At the RPBE on rescaled r2SCAN geometries level, the Ta_Mo-C_i pair in molybdenum (Im-3m) (108-site supercell, pair separation 3.53 Å, 2 common host neighbors, C coordinated by 6 Mo) (remark: not checked against measurements) shows a binding energy (positive if they attract) of 0.045 eV.
According to r²SCAN, an O atom (bonded to 3 In; 3.25 Å from the defect) at interstitial H (charge -1; as H on metal; nearest metals Zn at 1.6 Å, Zn at 1.6 Å, In at 2.9 Å, In at 2.9 Å and In at 3.2 Å) in indium zinc oxide (amorphous, 1 In per 1 Zn) (remark: such values missed their lab check; a learned potential made the glass; usually not the lowest form at this charge; includes a lasting rearrangement of the glass) has a quadrupole coupling C_Q of ¹⁷O of 5.43 MHz and a field-gradient asymmetry η of 0.30.
According to HISS, W on Ga's site with added H near the interface of amorphous Al2O3 on β-Ga2O3(-201) (at a depth of 2.3 Å inside the β-Ga2O3, measured from interface 1) (remark: one site in one model; the passivant doesn't stay bonded at the defect; its depth differs with its charge; not checked against measurements) has a binding energy (positive if bound) relative to a free H atom (charge +3 before and after) of 3.29 eV, a binding energy (positive if bound) relative to a free H atom (charge +2 before and after) of 2.67 eV, a binding energy (positive if bound) relative to a free H atom (charge +1 before and after) of 1.55 eV, a binding energy (positive if bound) relative to a free H atom (Fermi level at the VBM of β-Ga2O3) of 6.00 eV and a binding energy (positive if bound) relative to a free H atom (Fermi level at mid-gap of β-Ga2O3) of 3.33 eV.
At the BEEF-vdW on rev-vdW-DF2 geometries level, an ordered monolayer of the phosphonic acid C18H39O3P (R-PO(OH)2 → RPO3H* + H*, R = octadecyl, H* on a surface anion) on bare tetragonal SrTiO3(001), TiO2-ended (packing density 4.95 molecules/nm², 3 per supercell) (remark: this kind of calculation missed its lab check; such changes were mostly too negative) shows a change in work function on coating (the step in the vacuum level, with no band bending) of -0.75 eV.
At the transition-state theory on PBEsol with r2SCAN+rVV10's prefactor level, the isolated Mg adatom on Al(111) at an A step (square microfacet) (remark: the same calculation in r2SCAN+rVV10 missed its lab check on barriers; the prefactor is assumed, and may be tenfold off; only a scale, as the barrier is under 3 kT) shows a rate per path of descending the step by exchange (250 °C) of 1.3e+11 s⁻¹ and a rate per path of descending the step by exchange (400 °C) of 2.2e+11 s⁻¹.
At the rev-vdW-DF2 level, an ordered monolayer of the thiol C10H5F17S (R-SH → RS* + H*, R = 1H,1H,2H,2H-perfluorodecyl, H* on a surface anion) on bare rutile GeO2(110) (remark: not checked against measurements; sensitive to the slab's thickness; a small difference, which magnifies errors) shows a reaction energy per added molecule (on going from 2.24 to 2.80 per nm², negative if favourable) of -2.2 eV and a reaction energy per added molecule (on going from 2.80 to 3.74 per nm², negative if favourable) of -0.9 eV.
According to r²SCAN, a Si vacancy near the interface of SiO2 on 4H-SiC(1-100) (3.8 Å into the 4H-SiC from interface 2, at a site bonded to 4 C) (remark: one site in one model; shallow levels aren't counted; the defect moves or rebonds away from this site) has a stable charge with the Fermi level at the VBM of 4H-SiC of 2 e and a stable charge with the Fermi level at the CBM of 4H-SiC of -3 e.
According to HISS, a V_O + NH complex near the a-Al2O3/a-In3GaZn2O8 interface (depth in a-In3GaZn2O8 = 0.4 Å, relative to interface 1) (remark: one site in one model; a lower structure may be missing; the passivant doesn't stay bonded at the defect; includes a wider rearrangement of the stack; an unsure charge correction; not checked against measurements) has a passivation reaction energy (negative if exothermic) exchanging atoms with N2 molecules and H2 molecules (Fermi level at mid-gap of amorphous In3GaZn2O8) of 0.54 eV and a passivation reaction energy (negative if exothermic) from NH3, releasing H2 (Fermi level at mid-gap of amorphous In3GaZn2O8) of 1.77 eV.
At the r²SCAN level, β-Ga2O3 (space group C2/m) doped with 1.6×10²¹ cm⁻³ Bi (4.17% substitution on the Ga sublattice) (periodic array of neutral dopants, site beside 6 O, at the undoped r2SCAN lattice, second-lowest competing form, moved to the site beside 4 O, site symmetry m) (remark: not checked against measurements) shows an energy relative to the preferred form with site symmetry m of 0.54 eV, a mean nearest-neighbor distance of Bi of 2.129 Å, a shortest nearest-neighbor distance of Bi of 2.104 Å, a longest nearest-neighbor distance of Bi of 2.178 Å and a displacement of Bi from the lattice site of 0.06 Å.
At the GGA-PBEsol level, the band of the wag of NH2 bonded to Si (the higher in wavenumber of 2 such; one mode per cell) at the reacting site after the step N-H* + SiMe3(NMe2) → N-SiMe3* + HNMe2 on amorphous Si3N4 with 4.3 NH2 and 4.3 NH per nm² (1.2 nm² cell) (remark: such values missed their lab check in r2SCAN+rVV10; one small patch, and a learned potential made the glass; the product may have lower forms) shows a harmonic wavenumber of 755 cm-1.
According to rev-vdW-DF2, CH2CHNCH(a) → CHCHNCH(a) + H(a) on the Al-terminated (100) face of NiAl (remark: not checked against measurements) has a reaction energy (each species adsorbed separately) of -0.27 eV.
According to r2SCAN molecular dynamics, one impact of a neutral 50 eV Ar atom on reconstructed F-terminated amorphous SiO2 (incident at 30° from the normal, on a line that passes 1.22 Å from F at the top and 0.88 Å from O 3.1 Å below the top, slab at 0 K) (remark: not checked against measurements; one trajectory, not a mean; a learned potential made the glass) has a number of the slab's bonds left broken of 0.00.
According to rev-vdW-DF2, Al(CH3)3 adsorbed on F-precovered (14.9 nm⁻²) Al-terminated RuAl(100) (simulation cell of 1.07 nm² in the surface plane) (remark: the surface itself rearranges) has a Al-C bond length within the adsorbate of 1.99 Å.
According to r2SCAN molecular dynamics, the recoil ejection of Br from the surface of (100) silicon substrate, originally bare with buckled dimers in a p(2×2) pattern, that has taken up 5.1 × 10¹⁴ Br atoms cm⁻² (single trajectory, topmost Br bonded to 1 surface Si atom and given 4.966 eV of kinetic energy along the outward normal, 1.18 nm² supercell, T = 0 K) has a kinetic energy of the Br along the normal (at 16.03 fs) of 4.09 eV, a kinetic energy of the Br along the normal (at 34.46 fs) of 2.86 eV, a kinetic energy of the Br along the normal (at 52.82 fs) of 1.94 eV, a kinetic energy of the Br along the normal (at 80.64 fs) of 1.12 eV, a kinetic energy of the Br along the normal (at 112.44 fs) of 0.79 eV and a kinetic energy of the Br along the normal (at 152.18 fs) of 0.62 eV.
According to r2SCAN on r2SCAN+rVV10 geometries, a surface O atom (bonded to 4 Zn; 1.6 Å below the adsorbate-free surface's top heavy atom) beside intact adsorbed iPrOH on fluorinated wurtzite ZnO(10-10), with 11.9 F per nm² (coverage 0.75 per nm²) (remark: the surface is metastable, as it has a lower form; a bond of the surface opens) has a Bader charge of O (ground state) of -1.24 e and a Bader charge of O (with the core hole, counting its charge) of -0.78 e.
At the binary-encounter-Bethe (BEB) theory on G0W0 levels//ωB97X-D3(BJ) level, gaseous SeH(hmds) (name: (bis(trimethylsilyl)amido)hydridoselenium) (remark: not checked against measurements) shows a total electron-impact ionization cross section at 10 eV of 0.439 Å², a total electron-impact ionization cross section at 12 eV of 1.72 Å², a total electron-impact ionization cross section at 15 eV of 5.40 Å², a total electron-impact ionization cross section at 20 eV of 13.5 Å², a total electron-impact ionization cross section at 30 eV of 24.4 Å² and a total electron-impact ionization cross section at 50 eV of 32.3 Å².
At the rev-vdW-DF2 level, the reaction H2* + Cl* → HCl* + H* on Si-terminated IrSi(011) (axes b < a < c) precovered with 8.9 Cl per nm² (1.57 nm² cell) shows a H-H distance in the transition state (breaking bond) of 1.25 Å, a H-Cl distance in the transition state (forming bond) of 1.49 Å, a magnitude of the transition state's imaginary frequency (rigid slab) of 790 cm-1, a net Bader charge on the adsorbate in the transition state of -0.11 e and a zero-point correction to the forward barrier of -0.10 eV.
At the r²SCAN level, an In atom (with a share of the trapped electrons; neighbours O at 2.17, 2.26, 2.30 and 2.36 Å; nearest metal Zn at 2.75 Å; 2.96 Å from the defect) at interstitial H (charge -1; as a hydroxyl; nearest metals In at 2.5 Å, In at 2.6 Å, Zn at 2.6 Å, Zn at 2.7 Å and Zn at 2.7 Å) in amorphous In-Ga-Zn-O (In:Ga:Zn = 3:1:2) (remark: not checked against measurements; a learned potential made the glass; metals trap two of the electrons, and in HSE06 such forms are almost never as stable as charge +1; includes a lasting rearrangement of the glass; without the cell's charged background, about 0.2 eV higher per unit of positive charge; with the core hole its sign may differ) shows an initial-state In 1s binding-energy shift (relative to its element's mean in the defect-free film) of 0.30 eV and an initial-state In 1s binding-energy shift (relative to the same atom without the defect) of 0.08 eV.
According to r2SCAN+rVV10, Hf0.5Zr0.5O2 in the centrosymmetric orthorhombic Pbcn structure with scandium substituting for 6.25% of the cations and chlorine for 3.12% of the anions (σ = 0, single SQS configuration, Hf15Zr15Sc2O62Cl2) has an effective coordination number of O of 2.9, a mean bond length of O of 2.088 Å, an effective coordination number of Cl of 3.2 and a mean bond length of Cl of 2.527 Å.
According to rev-vdW-DF2 on r2SCAN+rVV10 geometries, the reaction Si-O + CH3OH → Si-OCH3 + H-O of one molecule with one Si-O bond in glassy phosphosilicate network of composition Si32P4O74 with 0.125 P atoms per Si (attack at the Si of one SiO4 unit, 1.61 Å bond taken as typical, leaving O shared by 2 Si with a bridging angle of 162°) (remark: the same calculation in r2SCAN+rVV10 missed its lab check on reaction energies; the glass is a bond-switching model) has a reaction energy (from the free gas and the empty glass, negative if favourable) of 0.52 eV.
According to harmonic transition-state theory on optB88-vdW//rev-vdW-DF2, SiCl2OCH(CH3)2* → CH3CH(CH3)O* + SiCl2* on the Si/Ti-terminated C54-TiSi2(131) surface, indexed with a < b < c (remark: the same calculation in rev-vdW-DF2 missed its lab check on barriers; the saddle has no imaginary mode on a rigid slab; the barrier may be too low, as DFT didn't follow the whole path) has a log10 of the forward rate constant in s⁻¹ (200 °C) of 7.2, a log10 of the forward rate constant in s⁻¹ (300 °C) of 8.2, a log10 of the forward rate constant in s⁻¹ (400 °C) of 8.9 and a log10 of the backward rate constant in s⁻¹ (300 °C, per site at unit coverages) of 2.8.
According to PBE0-D3(BJ) on r2SCAN+rVV10 geometries, the reaction Si-Si + HBr → Si-Br + H-Si of one molecule with one Si-Si bond in amorphous H12Si108 (a-Si:H, 10 at.% H) (Si bonded to 4 Si is attacked and Si bonded to 4 Si leaves, its back bonds at 89°, 111° and 134° to the one 2.33 Å bond chosen for a low TS) (remark: not checked against measurements; a learned potential made the glass; some cells of the glass have a lower form) has an energy of the molecule beside the bond before it reacts (relative to the free gas and the empty glass) of -0.54 eV.
At the rev-vdW-DF2//r2SCAN+rVV10 level, initially bare ZrN(100), after adsorbing 1.2 Cl per nm² (0.84 nm² cell) shows a work function of 3.82 eV and a change in work function from the unmodified surface of 1.09 eV.
According to PBEsol on rescaled r2SCAN geometries, C(i) diffusion in hafnium diboride (P6/mmm) (remark: not checked against measurements) has a migration barrier for diffusion in three dimensions (without zero-point energy) of 1.97 eV and a migration barrier for diffusion in three dimensions (with zero-point energy from r2SCAN) of 1.92 eV.
At the DD-PBE0 on HSE06 geometries level, a Ga(Mg)-Ti(Mg) pair in magnesium oxide (-1 charge state, total spin 1, close to C2v) shows a net spin on all the Ga atoms of -0.01 electrons, a net spin on all the Mg atoms of 0.07 electrons, a net spin on all the O atoms of 0.23 electrons and a net spin on all the Ti atoms of 1.70 electrons.
At the B3LYP-D4/C-PCM level, the water-only wet etch step on an oxidized Zr nitride surface (cluster Zr(OH)3-NHZr(OH)3, Zr-N bond hydrolyzed) (extra explicit H2O: 3, medium: pure water, reaction: hydrolysis) (remark: this method missed its lab check; rough, as its top isn't a saddle; the metal has fewer neighbors than in many solids, so may react far more easily than its film; the metal may hold too few waters; ωB97M-V's barriers on metals are below measured ones; forms with a further bridge, which can be much lower, were left out) shows a Gibbs energy rise at 25 °C (between the two points that set ωB97M-V's barrier) of 49.4 kJ/mol.
According to PBEsol ΔSCF on r2SCAN geometries, a C(O)-Nb(Zr) pair in monoclinic zirconia (charge +3, on the O site with 3 Zr at 2.05 to 2.16 Å, atom: C with 2 O at 1.49 to 1.50 Å, 1 Nb at 2.03 Å and 2 Zr at 2.41 to 2.81 Å, part of the defect) (remark: such values missed their lab check; less sure, as charge may have moved towards the hole) has a core-level C 1s binding-energy shift (relative to interstitial C at charge +4) of -5.31 eV.
At the PBE0-D3(BJ)//ωB97X-D3(BJ) level, the gas-phase dissociative ionization e⁻ + Cr(C6H6)(CO)2 → Cr(C6H6)(CO) + CO⁺ + 2 e⁻ (remark: not checked against measurements; a ground state's spin is unsure) shows a thermochemical threshold energy at 0 K of 15.53 eV.
According to r²SCAN, an In atom (bonded to 6 O; 3.34 Å from the defect) at interstitial H (charge -1; as H on metal; nearest metals Zn at 1.8 Å, In at 2.0 Å, In at 3.3 Å, In at 3.3 Å and In at 3.4 Å) in indium zinc oxide (amorphous, 5 In per 1 Zn) (remark: not checked against measurements; a learned potential made the glass; usually not the lowest form at this charge; without the cell's charged background, about 0.2 eV higher per unit of positive charge; with the core hole its sign may differ) has an initial-state In 1s binding-energy shift (relative to its element's mean in the defect-free film) of 0.09 eV and an initial-state In 1s binding-energy shift (relative to the same atom without the defect) of 0.05 eV.
At the r2SCAN on r2SCAN+rVV10 geometries level, the reaction La-O + H2 → La-H + H-O of one molecule with one La-O bond in amorphous LaAlO3 (at the bond with the lowest transition state found) (remark: barely checked against measurements; a learned potential made the glass; probably about 0.2 eV too low, to judge by coupled cluster on molecules; the search is unsure in glasses with a metal; the attacked bond doesn't fully break) shows an activation barrier (from the molecule's lowest state beside the bond) of 0.30 eV.
According to r²SCAN, an O atom (bonded to 3 Ga at 1.81 to 1.88 Å) (the lower in coupling of 2 such) in amorphous Ga-Zn oxide (Ga:Zn = 5:1) (defect-free, quenched sample 5) (remark: such values missed their lab check; a learned potential made the glass) has a quadrupole coupling C_Q of ¹⁷O of 4.80 MHz and a field-gradient asymmetry η of 0.57.
At the r2SCAN molecular dynamics level, one impact of a neutral 5 eV H atom on monolayer of WSe2 (incident along the normal, aimed at a point 0.1 Å from the highest W atom, on a line that passes 1.84 Å from Se at the top and 1.87 Å from Se at the top, slab at 0 K, depths below the host's highest atom, negative above it) (remark: one trajectory, not a mean) shows a gain in potential energy (at 0.3 fs) of -0.07 eV, a gain in potential energy (at 2.3 fs) of -0.08 eV, a gain in potential energy (at 4.3 fs) of 0.07 eV, a gain in potential energy (at 6.4 fs) of 0.53 eV, a gain in potential energy (at 8.6 fs) of 0.51 eV and a gain in potential energy (at 11.4 fs) of 4.94 eV.